Calculated properties

Formula  Symmetry  Theory  Remark  Formation energy [eV/atom]
lutetium dititanate (Lu2Ti2O7)  #12  r2SCAN meta-GGA  -  -3.6
ordered K2Si0.5Ge0.5Sb2  #23  HSE06 hybrid DFT  -  -0.4
Ti-Au-Zn compound TiAuZn2  #216  r2SCAN meta-GGA  -  -0.3
Hg5ZnS2Te4  #156  MACE-MPA-0 (machine-learned potential)  -  -0.2
Pd-Cu-Al compound PdCu2Al  #123  MS2  doubtful: it includes the strain energy of another functional's geometry  -0.4
SrCuGa  P63/mmc  r2SCAN meta-GGA  -  -0.3
TiMoInC  P63mc  HSE06 hybrid DFT  -  -0.5
strontium lutetium oxide (Sr3Lu4O9)  #155  r2SCAN meta-GGA  -  -3.5
Al-Hf-Zn compound AlHfZn  #107  OFR2  -  -0.2
ordered Hf1.5Zr1.5Rh2Cu  #139  DFT (PBEsol)  -  -0.6
strontium scandium silver telluride (SrScAgTe3)  #63  MACE-MPA-0+D3(BJ) (machine-learned potential)  -  -1.1
Mo2ReS3Se2Te  #8  HSE06+D3(BJ)  -  -0.6
Ge2PtSe3S3  #8  r²SCAN-L  doubtful: it includes the strain energy of another functional's geometry  -0.3
indium gallium phosphide (InGa6P7)  #160  PBEsol+D3  doubtful: it includes the strain energy of another functional's geometry  -0.4
Cr2B  I4/mcm  LAK  doubtful: it includes the strain energy of another functional's geometry  0.0
CsRbSe  F-43m  MS2  -  -1.1
BaScIn2  P4/mmm  r2SCAN meta-GGA  -  -0.5
W2NbCN2  #38  HSE06 hybrid DFT  doubtful: it includes the strain energy of another functional's geometry  -0.4
Zr-Au-Zn compound Zr2AuZn  #65  rev-vdW-DF2  doubtful: it includes the strain energy of another functional's geometry  -0.4
Ru-Cu-Zn compound RuCuZn  #129  vdW-DF-cx  doubtful: it includes the strain energy of another functional's geometry  0.0
rock-salt tantalum(II) oxide  -  HSE06 hybrid DFT  -  -0.8
NbSiSb  #129  BLYP  -  -0.2
Ca2PtRh3  R-3m  HSE06 hybrid DFT  -  -0.6
Ruddlesden–Popper Sr3Ti2O7  I4/mmm  MACE-MPA-0 (machine-learned potential)  -  -3.2